compound, space group, case, theory, remark, result
BaScO2F, No. 123, -, DFT (LDA), doubtful: it includes the strain energy of another functional's geometry, heat of formation -3.73 eV per atom
SrScSb, P4/nmm, -, DFT-PBEsol, -, atomic volume 29.1 Å³ per atom
Fe2Zn2OSe3, No. 21, -, DFT (r2SCAN), -, net magnetic moment μ 0.00 μB/atom
MoPt2, No. 71, "uniaxial [100] strain of -1.5%, laterally clamped", DFT (LDA), -, D(E) averaged from about 0.2 eV below to about 0.2 eV above EF 0.621 states/eV per atom; average Fermi velocity 5.262 10⁵ m/s
Cd3GeI8, No. 166, (0001)-plane biaxial strain: +1%, r2SCAN+rVV10, -, strain along the (0001) plane normal -0.746 %
SnSi2Ge3, No. 8, (001)-plane biaxial strain: +2%, DFT-PBEsol, -, min. optical phonon freq. at Γ (imag. as negative) 65.66 1/cm
La3SnO, No. 221, (001)-plane biaxial strain: -0.8%, OFR2, -, atomic volume 24.8 Å³ per atom
SrBi2ZrO6, No. 146, under 6 GPa pressure, DFT-PBEsol, without LO-TO splitting, highest Γ-point phonon frequency 632 1/cm
Ba2FeO3, Immm, -, DFT (LDA), -, atomic volume 15.9 Å³ per atom
TaNbAsBi, No. 7, -, optB88-vdW, -, D(E) averaged from about 0.2 eV below to about 0.2 eV above EF 0.264 states/eV per atom
gamma-dinickel orthosilicate, -, (111)-plane biaxial strain: -1.5%, rigid-ion Morse (force field), -, min. optical phonon freq. at Γ (imag. as negative) 167.8 1/cm
Mn4Fe2GeSi, No. 115, under 8 GPa pressure, DFT-PBEsol, doubtful; without LO-TO splitting, highest Γ-point phonon frequency 389 1/cm
Sr2TeCl2, No. 164, -, DFT (LDA), -, min. optical phonon freq. at Γ (imag. as negative) 86.55 1/cm
CrC, Fm-3m, -, DFT-PBEsol, -, atomic volume 8.2 Å³ per atom
3R-niobium(IV) sulfide, -, (0001)-plane biaxial strain: +0.5%, HSE06+D3(BJ), -, atomic volume 18.3 Å³ per atom
CoMoCu, No. 129, with the lattice vectors of TiMoCu, hybrid DFT (HSE06), without LO-TO splitting, highest Γ-point phonon frequency 233 1/cm
Mg3Rh2Au, No. 65, with the lattice vectors of Mg3Rh2Ni, DFT-PBEsol, -, "D(E) averaged from about 0.2 eV below to about 0.2 eV above EF 0.217 states/eV per atom; orientationally averaged unscreened plasma frequency 5.126 eV; product of resistivity and electron mean free path, averaged over directions 16.32 10⁻¹⁶ Ω m²"
Na3AuO, No. 221, -, DFT-PBEsol, -, atomic volume 18.8 Å³ per atom
AcCuOTe, No. 129, (001)-plane biaxial strain: +2%, MACE-MPA-0 (machine-learned potential), -, energy relative to the unstrained structure 6.536 meV atom⁻¹; mean biaxial stress (tension positive) 2.352 GPa
SrPd2GeP, No. 107, -, BEEF-vdW, doubtful: it includes the strain energy of another functional's geometry, heat of formation -0.73 eV per atom
CaPt3Al2, No. 191, -, DFT (LDA), -, atomic volume 17.1 Å³ per atom
MoMn2Al, No. 225, -, DFT (r2SCAN), doubtful, D(E) averaged from about 0.2 eV below to about 0.2 eV above EF 0.422 states/eV per atom; average Fermi velocity 3.501 10⁵ m/s; spin polarization ratio near the Fermi energy -10.69 %; highest spin moment of any atom 3.458 μB
Zr3Co, No. 63, strained +2.25% in shear between [010] and [001], HSE03, -, D(E) averaged from about 0.2 eV below to about 0.2 eV above EF 1.037 states/eV per atom; energy relative to the unstrained structure 1.529 meV atom⁻¹; shear stress component 1.121 GPa
ScV3N4, Cmmm, -, PET-OMat-S (machine-learned potential), -, VRH shear modulus G 156.8 GPa; polycrystalline Young's modulus (Hill) 394.9 GPa; Poisson's ratio νH in the Hill approximation 0.260; polycrystalline P-wave velocity 9.258 km/s; isotropic aggregate VS 5.276 km/s; θD from elastic constants 828.5 K